DFT results

monoclinic hafnium dioxide (P2_1/c), N interstitial paired with substitutional Ti on the Hf site, charge 0, spin 1/2, about C1 symmetry, nucleus: Hf with 6 O at 2.03 to 2.25 Å and 1 N at 2.24 Å, 2.24 Å from the atom with the most spin | PBEsol on HSE06 geometries (remark: this charge is never the stable one) | net spin on the atom (in its Voronoi cell) 0.008 electrons
zircon-type hafnium orthosilicate, substitutional N on the O site paired with substitutional F on the O site, charge +1, spin 1/2, about Cs symmetry, nucleus: O with 1 Si at 1.63 Å and 2 Hf at 2.10 to 2.32 Å, 2.96 Å from the atom with the most spin, mean of 2 alike | r2SCAN on HSE06 geometries (remark: in a test radical the isotropic part was over 25% off the all-electron value) | isotropic ¹⁷O hyperfine coupling a -4.83 MHz | axial ¹⁷O hyperfine coupling b (A∥ = a + 2b) -2.52 MHz
BH3 adsorbed on Ru(0001) precovered with 1.3 hfac per nm², 1.59 nm² cell, hfac: hexafluoroacetylacetonate | RPBE//rev-vdW-DF2 (remark: the same calculation in rev-vdW-DF2 missed its lab check on clean surfaces) | adsorption energy (negative if bound) -2.40 eV
β-gallia, substitutional Na on the Ga site, on the 4i site with 6 O neighbours at a mean 1.99 Å | DD-RSH-CAM | displacement of the Na atom from the lattice site (charge +1) 0.08 Å | distance from the Na atom to its nearest neighbour, O (charge 0) 2.10 Å | displacement of the Na atom from the lattice site (charge 0) 0.10 Å
C_2O≡Si• center near the SiO2/3C-SiC(001) interface, 0.8 Å into the 3C-SiC from interface 1, total charge 0, reaction: Si• + H2O → Si-OH + H | LC-ωPBE + transition-state theory with a kT/h prefactor (remark: one path at one site in one model; the bonds that change differ from those named; a higher saddle may be missing; not checked against measurements) | log10 of the zero-point-corrected forward rate per second (at 125 °C) -16.8 | log10 of the zero-point-corrected forward rate per second (at 400 °C) -4.4
breakdown of Ru(C2H4)Cl(CO)3 already adsorbed on Al/Ru-terminated RuAl(110) into RuCl(CO)3* and C2H4* | rev-vdW-DF2 (remark: this method puts whole depositions too far uphill; a ligand is bound by another atom than usual) | reaction energy (each species adsorbed separately) -0.31 eV
a-InZnO (In:Zn = 1:3), Zn atom (bonded to 4 O; 3.72 Å from the defect) at interstitial H (charge -1; as H on metal; nearest metals Zn at 1.6 Å, Zn at 1.9 Å, In at 2.2 Å, Zn at 3.0 Å and Zn at 3.1 Å) | r²SCAN (remark: not checked against measurements; a learned potential made the glass; usually not the lowest form at this charge; without the cell's charged background, about 0.2 eV higher per unit of positive charge; with the core hole its sign may differ) | initial-state Zn 1s binding-energy shift (relative to its element's mean in the defect-free film) -0.31 eV | initial-state Zn 1s binding-energy shift (relative to the same atom without the defect) -0.39 eV
ZrO2 (polar orthorhombic, Pca2_1) with Mg on 3.12% of cation sites and O-site vacancies of which 1.56% of O sites are compensating and 1.56% uncompensated, stress-free, one quasi-random Zr31MgO62 cell | r2SCAN+rVV10 (remark: not checked against measurements) | lattice constant a 5.256 Å | lattice constant b 5.056 Å | lattice constant c 5.087 Å
α-aluminium oxide (R-3c), substitutional Pd on the Al site, charge -2, spin 1/2, about C1 symmetry, nucleus: O with 3 Al at 1.78 to 1.88 Å and 1 Pd at 2.41 Å, 2.41 Å from the atom with the most spin | HSE06 | net p spin on the atom (in its PAW sphere) 0.015 electrons
the aqueous oxidation of the Si-Si bond of SiH2F-SiH3 (a cluster model of silicon) by H2SO5, 3 further explicit waters, etchant at 1 mol/L, its parts already together, multistep oxidation | ωB97M-V/SMD//B3LYP-D4 (remark: this method missed its lab check) | electronic energy of the reactant complex relative to the separated reactants -26.4 kJ/mol | electronic energy of the first transition state relative to the separated reactants (Si-O forms and H transfer) 25.5 kJ/mol | electronic energy of the intermediate relative to the separated reactants (adduct) 13.2 kJ/mol | electronic energy of the second transition state relative to the separated reactants (Si-O forms, Si-Si breaks, O-O breaks and 2 H transfers) 48.5 kJ/mol | electronic energy of the product complex relative to the separated reactants -572.1 kJ/mol
initially bare W(110), then modified (added Cl: 7.1 per nm²), recoil ejection of WCl2 from the surface, kick along the outward normal to the group WCl2 as a whole with ligands that it shared with its neighbours, which has 10 W-W and 4 Cl-W bonds to the surface and whose W lies 1.93 Å below the highest atom, 0.85 nm² cell at 0 K, one trajectory after a recoil of 11.87 eV | r2SCAN molecular dynamics | magnetic moment within the WCl2's atomic spheres (at 17.2 fs) 0.00 μB | magnetic moment within the WCl2's atomic spheres (at 36.1 fs) 0.00 μB | magnetic moment within the WCl2's atomic spheres (at 60.17 fs) 1.71 μB | magnetic moment within the WCl2's atomic spheres (at 84.88 fs) 1.96 μB | magnetic moment within the WCl2's atomic spheres (at 114.19 fs) 2.59 μB | magnetic moment within the WCl2's atomic spheres (at 154.38 fs) 2.76 μB
zinc-blende gallium(III) arsenide (F-43m), substitutional Se on the As site paired with substitutional O on the As site, charge +1, spin 1/2, about Cs symmetry, nucleus: As with 4 Ga at 2.45 to 2.46 Å, 6.22 Å from the atom with the most spin, mean of 2 alike | DD-PBE0 on HSE06 geometries (remark: this charge is never the stable one; the isotropic part lacks core polarization) | isotropic ⁷⁵As hyperfine coupling a 44.0 MHz | axial ⁷⁵As hyperfine coupling b (A∥ = a + 2b) 6.37 MHz
P-4m2 GaAlAs2 doped with 1.4×10²¹ cm⁻³ Be (12.5% of the Al sites), ordered alloy, periodic array of neutral dopants, at the undoped r2SCAN lattice, no spin-orbit coupling | r²SCAN (remark: not checked against measurements) | dopant scattering potential for holes (rms matrix element times cell volume, between states 0.78 Å⁻¹ apart and 0.23 eV from the band edge) 30 eV Å³
Sc(acac)3 adsorbed on Al/Sc-terminated Al3Sc(111) precovered with 10.3 Sc per nm², 2.03 nm² cell, acac: acetylacetonate | rev-vdW-DF2 (remark: the surface itself rearranges; it may split as it lands) | longest C-O bond length within the adsorbate 1.49 Å
inward N diffusion at stepped Ir(211), the most weakly bound atom of an adsorbed layer of 5.5 N atoms/nm² (4 per cell), with the others left on the surface, from its most stable site up to 2.15 Å deep to that 2.15 to 4.3 Å deep | BEEF-vdW + harmonic transition-state theory on rescaled rev-vdW-DF2 geometries and vibrations (remark: not checked against measurements) | log10 of the rate constant in s⁻¹ (200 °C) -12.3 | log10 of the rate constant in s⁻¹ (300 °C) -7.9 | log10 of the rate constant in s⁻¹ (400 °C) -4.8
low quartz (silicon dioxide), B interstitial, net spin 0 μB at charge -1 and 1 μB at charge -2, in a metastable form at charge -2 | HSE06 | mass-weighted displacement ΔQ between the charge states (-1/-2) 3.50 amu^½ Å | largest displacement of an atom between the charge states (-1/-2) 0.47 Å